DFT results

Crystal & Symmetry & Case & Theory & Result \\
\hline
CaLa4Zn5 & P4/mmm & - & MACE-MPA-0 (machine-learned potential) & lowest optical phonon at the zone centre (negative if imaginary) 33.74 cm⁻¹ \\
CuAuSn & F-43m & (110) surface, 8.6 Å film & r²SCAN & surface energy 0.8 J/m² \\